[RPBE//rev-vdW-DF2] HfNBr2(ads) → HfNBr(ads) + Br(ads) on HfN(100) with mixed Hf/N termination (remark: this method puts whole depositions too far uphill; the program warned about an electronic state): reaction energy for separately adsorbed reactants and products = 0.23 eV
[RPBE//rev-vdW-DF2] AlH(CH3)Br(ads) → AlHBr(ads) + CH3(ads) on Al3Ta(110) with Al termination (remark: this method puts whole depositions too far uphill): reaction energy for separately adsorbed reactants and products = 0.58 eV
[r²SCAN on r²SCAN+rVV10 geometries] glassy AlN, reaction Al-N + H2O → Al-OH + H-N of one molecule with one Al-N bond, mean value for 2 representative bonds (remark: the same calculation in r2SCAN+rVV10 missed its lab check on reaction energies; a learned potential made the glass; the search is unsure in glasses with a metal; many such bonds gave no path; at some sites the attacked bond doesn't fully break): Δ_rE relative to the infinitely separated molecule and glass, negative if exoergic = 1.13 eV
[rev-vdW-DF2] the reaction C2* → 2 C* on W(110) (remark: not checked against measurements): reaction energy for separately adsorbed reactants and products = 0.17 eV
[r²SCAN+rVV10] clean Cu(111) surface, reaction [C4H9O3P]H* + Hf(OtBu)4 → [C4H9O3P]Hf(OtBu)3* + tBuOH (Hf(OtBu)4 = tetrakis(tert-butoxo)hafnium) at a full inhibitor layer of butylphosphonic acid (bound by BuPO3H2 → PC4H10O3* + ½ H2; 5.4 per nm²), less one molecule per cell,, supercell area of 1.48 nm² (remark: not checked against measurements; a chelated product may be lower; a product has no bond to the surface, and might desorb; the reference layer relaxed to a lower form): ΔE_rxn (separated reactants → adsorbed products) = 0.77 eV
[rev-vdW-DF2//r²SCAN+rVV10] SiOCH model surface of methylated a-SiO2 (2.8 Si-CH3/nm², 1.4 OH/nm²), reaction OH* + tBuCOOH → O2CtBu* + H2O (tBuCOOH = pivalic acid), supercell area of 1.45 nm² (remark: not checked against measurements; one patch of a glass that a learned potential made; the slab may have a lower form): ΔE_rxn (separated reactants → adsorbed products) = -0.12 eV, ΔE_r for non-interacting reactants going to non-interacting products = -0.03 eV, desorption energy of the gaseous by-product = 0.09 eV
[HSE06-D3(BJ)//r²SCAN+rVV10] amorphous HfO2 with 6.7 OH per 100 Å² of surface, reaction [C4H9S]* + HfI4 → I* + [C4H9S]HfI3 at a full inhibitor layer of butanethiol (bound by BuSH + OH* → C4H9S* + H2O; 3.3 per nm²), less one molecule per cell,, supercell area of 1.19 nm² (remark: not checked against measurements; in the adsorbed product the ligand only bridges to the surface; one patch of a glass that a learned potential made): ΔE_rxn (separated reactants → adsorbed products) = -1.98 eV
[RPBE//rev-vdW-DF2] reaction Mo(acac)* → Mo* + acac* on Mo(110), acac: acetylacetonate (remark: this method puts whole depositions too far uphill): reaction energy for separately adsorbed reactants and products = -0.06 eV